First-principles data

Ga2Pt2ScZn2 (space group R-3m) | r2SCAN | density of states within about 0.4 eV of the Fermi level 0.394 states/eV per atom
Au4In3Sn3Sb2 (space group Cm) | vdW-DF-C09 | density of states within about 0.4 eV of the Fermi level 0.400 states/eV per atom
AsB2Nb5 (space group Fmmm), neutral Nb vacancy (VNb) (3-fold site), periodic cell with 32 atoms | r2SCAN-L | density of states within about 0.4 eV of the Fermi level 0.402 states/eV per atom
YRu2GeC (space group Cmcm), La substituting for Y, 25% La | SOGGA | density of states within about 0.4 eV of the Fermi level 0.605 states/eV per atom